Computed values

| crystal | symmetry | case | theory | result |
|---|---|---|---|---|
| half-Heusler ZrRuSb | - | 121Sb Mössbauer spectroscopy | DFT-r2SCAN | Sb isomer shift relative to InSb 2.37 mm/s; e²qQ for Sb 0.00 mm/s |
| Y2Ni2Sb | P4/mbm | 121Sb Mössbauer spectrum | DFT-r2SCAN | Sb isomer shift relative to InSb 1.86 mm/s; e²qQ for Sb 7.89 mm/s; V<sub>zz</sub>(Sb) -18.0 ×10²¹ V/m²; EFG asymmetry parameter η at the Sb site 0.00 |
| NaSn<sub>2</sub>SbCl<sub>8</sub> | P2/m | 121Sb Mössbauer spectroscopy | r²SCAN+rVV10 | Sb isomer shift relative to InSb -10.55 mm/s; e²qQ for Sb -1.53 mm/s; V<sub>zz</sub>(Sb) 3.50 ×10²¹ V/m²; EFG asymmetry parameter η at the Sb site 0.74 |
| TlSbP<sub>2</sub>Se<sub>6</sub> | P2<sub>1</sub> | 121Sb Mössbauer spectroscopy | r²SCAN+rVV10 | Sb isomer shift relative to InSb -6.28 mm/s; e²qQ for Sb 5.33 mm/s; V<sub>zz</sub>(Sb) -12.2 ×10²¹ V/m²; EFG asymmetry parameter η at the Sb site 0.16 |
| Mg6Sb2N | Fm-3m | 121Sb Mössbauer spectrum | DFT-r2SCAN | Sb isomer shift relative to InSb 0.38 mm/s; e²qQ for Sb 0.00 mm/s |
| Fr<sub>2</sub>LiInSb<sub>2</sub> | Ibam | 121Sb Mössbauer spectroscopy | r²SCAN+rVV10 | Sb isomer shift relative to InSb 0.43 mm/s; e²qQ for Sb 9.18 mm/s; V<sub>zz</sub>(Sb) -20.9 ×10²¹ V/m²; EFG asymmetry parameter η at the Sb site 0.04 |
| Zr<sub>5</sub>AgSb<sub>3</sub> | P6<sub>3</sub>/mcm | 121Sb Mössbauer spectroscopy | DFT-r2SCAN | Sb isomer shift relative to InSb 2.00 mm/s; e²qQ for Sb -1.37 mm/s; V<sub>zz</sub>(Sb) 3.12 ×10²¹ V/m²; EFG asymmetry parameter η at the Sb site 0.27 |
| EuGa<sub>2</sub>Sb<sub>2</sub>O<sub>7</sub> | R32 | 121Sb Mössbauer spectroscopy | DFT-r2SCAN | Sb isomer shift relative to InSb -2.16 mm/s; e²qQ for Sb 14.47 mm/s; V<sub>zz</sub>(Sb) -33.0 ×10²¹ V/m²; EFG asymmetry parameter η at the Sb site 0.00 |